Computed values

Compound  Symmetry  Case  Functional  Largest shift of a host atom [Å]
tetragonal Ge3Si2  No. 119  neutral native silicon interstitial, 30-atom cell  r²SCAN  2.253
hexagonal Mg14NbCu  No. 187  neutral hydrogen interstitial, 48-atom cell  r²SCAN  0.131
trigonal CaCuBi  No. 157  neutral calcium vacancy defect, 27-atom cell  r²SCAN  0.315
trigonal CsCdVCl6  No. 149  neutral hydrogen interstitial, 27-atom cell  r²SCAN  0.685
monoclinic Al7As5Sb2  No. 8  neutral copper interstitial, 28-atom cell  r²SCAN  0.138
monoclinic SrZnB2O5  No. 5  neutral argon interstitial, 27-atom cell  r²SCAN  1.646
rhombohedral Sc4Pd2Al  No. 166  neutral native aluminum interstitial, 28-atom cell  r²SCAN  3.083
cubic ZnIn2  No. 225  neutral oxygen interstitial, 24-atom cell  r²SCAN  0.444
trigonal InAl5Sb6  No. 156  neutral native aluminum interstitial, 48-atom cell  r²SCAN  0.083
Co3Pd  P4/mmm  neutral B interstitial, 32-atom cell  r²SCAN  0.245
orthorhombic In2Al2NP3  No. 25  neutral aluminum vacancy defect, 32-atom cell  r²SCAN  0.458
trigonal Ga6PSb5  No. 156  neutral native antimony interstitial, 36-atom cell  r²SCAN  1.779
rhombohedral CaIn2TiO6  No. 146  neutral native calcium interstitial, 40-atom cell  r²SCAN  0.539
LiSeAsS  Pm  neutral Li-on-S antisite, 48-atom cell  r²SCAN  0.673
orthorhombic MnFe5Co6  No. 71  neutral boron interstitial, 24-atom cell  r²SCAN  0.308
Mg4RhCu3  P4/mmm  neutral H interstitial, 32-atom cell  r²SCAN  0.171